DFT results

| formula | space group | method | average interlayer spacing [Å] |
|---|---|---|---|
| Mo2S3Se | Pm, monoclinic | r2SCAN+D3(BJ) | 6.260 |